DFT results

We ran r²SCAN+U+rVV10 on Cl6 Na3 V1 (space group #5) and found that its Vzz at the V nucleus is 7.50 ×10²¹ V/m², its asymmetry parameter η of the V EFG tensor is 0.19, its V NQCC (absolute value) is 9.44 MHz and its maximum vanadium nuclear quadrupole resonance (NQR) frequency is 2.01 MHz.

We ran r²SCAN on As12 Ce1 Fe4 (space group #204) and found that its Vzz at the Ce nucleus is 0.00 ×10²¹ V/m², its Vzz at the Fe nucleus is 2.68 ×10²¹ V/m², its asymmetry parameter η of the Fe EFG tensor is 0.00, its Vzz at the As nucleus is -14.9 ×10²¹ V/m², its asymmetry parameter η of the As EFG tensor is 0.38 and its As NQCC (absolute value) is 112 MHz.